Simulation summary

HSE06 (partly with r2SCAN force constants) + T-matrix run on β-SiC, H dopant on a C site (H_{C}), +1 charge state, H relaxes to an interstitial-like position next to the vacated site (remark: not checked against measurements; the defect's scattering is probably a little low; a weak resonance can come from the cell's size; from a small supercell, whose images affect the defect strongly) finished: resonant frequency of phonon–defect scattering = 4.4 THz
r2SCAN + T-matrix run on α-Al2O3, Ge dopant on an Al site (Ge_{Al}), q = -1 (remark: not checked against measurements; the defect's scattering is probably a little low; a weak resonance can come from the cell's size) finished: resonant frequency of phonon–defect scattering = 4.1 THz
r2SCAN + T-matrix run on Ge, F in an interstitial position (F_{i}), q = -1 (remark: not checked against measurements) finished: resonant frequency of phonon–defect scattering = 1.9 THz
HSE06 (partly with r2SCAN force constants) + T-matrix run on Si, substitutional Ga impurity (Ga_{Si}), q = -1 (remark: not checked against measurements) finished: resonant frequency of phonon–defect scattering = 3.1 THz
r2SCAN + T-matrix run on diamond (C), substitutional Ir impurity (Ir_{C}), q = +1 (remark: not checked against measurements) finished: resonant frequency of phonon–defect scattering = 5.0 THz
HSE06 (partly with r2SCAN force constants) + T-matrix run on wurtzite BeO, Sb dopant on a Be site (Sb_{Be}), q = +1 (remark: not checked against measurements; the defect's scattering is probably a little low; a weak resonance can come from the cell's size) finished: resonant frequency of phonon–defect scattering = 1.9 THz
PBEsol (partly with r2SCAN force constants) + T-matrix run on wurtzite GaN in P63mc, Hf on Ga's site, charge +1 (remark: not checked against measurements; the defect's scattering is probably a little low; a weak resonance can come from the cell's size; from a small supercell, whose images affect the defect strongly) finished: resonant frequency of phonon–defect scattering = 2.8 THz
r2SCAN + T-matrix run on zinc-blende BP in F-43m, Si dopant on a B site (Si_{B}), q = +1 (remark: not checked against measurements) finished: resonant frequency of phonon–defect scattering = 6.7 THz
r2SCAN + T-matrix run on cubic BAs in F-43m, W on B's site, charge -1, W relaxed off the site, like an interstitial beside a vacancy (remark: not checked against measurements; rough, as its electronic state depends on the k-points) finished: resonant frequency of phonon–defect scattering = 2.2 THz
PBEsol (partly with r2SCAN force constants) + T-matrix run on Al1 As1, O dopant on an As site (O_{As}), net charge +1, off-centre O in the optimised geometry (remark: not checked against measurements; the defect's scattering is probably a little low; a weak resonance can come from the cell's size) finished: resonant frequency of phonon–defect scattering = 4.1 THz
PBEsol (partly with r2SCAN force constants) + T-matrix run on zinc-blende Ge0.5Si0.5, Ga dopant on a Si site (Ga_{Si}), ordered model, q = -1 (remark: not checked against measurements; the real, disordered material conducts heat much less well) finished: resonant frequency of phonon–defect scattering = 2.2 THz
r2SCAN + T-matrix run on Mg1 O1, La dopant on a Mg site (La_{Mg}), q = +1 (remark: not checked against measurements; the defect's scattering is probably a little low; a weak resonance can come from the cell's size) finished: resonant frequency of phonon–defect scattering = 3.7 THz
PBEsol (partly with r2SCAN force constants) + T-matrix run on beta-Si3N4, Y dopant on a Si site (Y_{Si}), q = -1 (remark: not checked against measurements; the defect's scattering is probably a little low; a weak resonance can come from the cell's size; this method makes the pure crystal's conductivity far too high) finished: resonant frequency of phonon–defect scattering = 2.6 THz
PBEsol (partly with r2SCAN force constants) + T-matrix run on O1 Zn1, Er dopant on a Zn site (Er_{Zn}), q = +1 (remark: not checked against measurements; the defect's scattering is probably a little low; a weak resonance can come from the cell's size) finished: resonant frequency of phonon–defect scattering = 1.3 THz
PBEsol (partly with r2SCAN force constants) + T-matrix run on wurtzite AlN in P63mc, Co on Al's site, charge -1, 3 unpaired electrons (remark: not checked against measurements; the defect's scattering is probably a little low; a weak resonance can come from the cell's size; leaves out scattering by the defect's spin or reorientation) finished: resonant frequency of phonon–defect scattering = 4.6 THz
PBEsol (partly with r2SCAN force constants) + T-matrix run on BN in No. 216, Zn-for-B substitution, q = -1 (remark: not checked against measurements; the defect's scattering is probably a little low; a weak resonance can come from the cell's size) finished: resonant frequency of phonon–defect scattering = 6.7 THz
r2SCAN + T-matrix run on Al1 Sb1, Be dopant on an Al site (Be_{Al}), q = -1 (remark: not checked against measurements; the defect's scattering is probably a little low; a weak resonance can come from the cell's size) finished: resonant frequency of phonon–defect scattering = 3.1 THz
HSE06 (partly with r2SCAN force constants) + T-matrix run on Ga1 In1 O4 Zn1 in R3m, As dopant on a Zn site (As_{Zn}), ordered model, q = +1 (remark: not checked against measurements; the defect's scattering is probably a little low; a weak resonance can come from the cell's size; the real, disordered material conducts heat much less well) finished: resonant frequency of phonon–defect scattering = 1.9 THz
HSE06 (partly with r2SCAN force constants) + T-matrix run on As1 In1, Al dopant on an In site (Al_{In}), neutral charge state (remark: not checked against measurements) finished: resonant frequency of phonon–defect scattering = 2.6 THz
PBEsol (partly with r2SCAN force constants) + T-matrix run on corundum-type Ga2O3, As dopant on an O site (As_{O}), q = -1 (remark: not checked against measurements; the defect's scattering is probably a little low; a weak resonance can come from the cell's size) finished: resonant frequency of phonon–defect scattering = 1.9 THz
PBEsol (partly with r2SCAN force constants) + T-matrix run on zinc-blende GaAs in F-43m, Gd on Ga's site, neutral (remark: not checked against measurements; from a small supercell, whose images affect the defect strongly) finished: resonant frequency of phonon–defect scattering = 1.1 THz
r2SCAN + T-matrix run on In1 N1, Al dopant on an In site (Al_{In}), neutral charge state (remark: not checked against measurements) finished: resonant frequency of phonon–defect scattering = 5.0 THz